According to r2SCAN, the hcp Ru(0001) / melt-quenched TiN (thickness ≈ 5 Å) / hcp Ru(0001) trilayer (most stable of 3 small samples, stacking sequence given bottom to top, close-packed rows aligned) (remark: a learned potential made the glass; the film has reacted with the leads) has a Bader charge of interlayer Ti, averaged over atoms of 1.75 e and a Bader charge of interlayer N, averaged over atoms of -1.55 e.